| Formula | Case | Method | Remark | ²⁹Si isotropic hf coupling (A_xx + A_yy + A_zz)/3 [MHz] | Axial spin-dipolar term b of the ²⁹Si A-tensor (A∥ = a_iso + 2b) [MHz] |
|---|---|---|---|---|---|
| Si | substitutional aluminum impurity paired with a substitutional zinc impurity, charge 0, spin 1/2, about Cs symmetry, nucleus: Si with 4 Si at 2.35 to 2.36 Å, 3.8 Å from the atom with the most spin, mean of 2 alike | DD-PBE0 on HSE06 geometries | the cell is far too small for this state; the isotropic part lacks core polarization | -4.19 | -3.28 |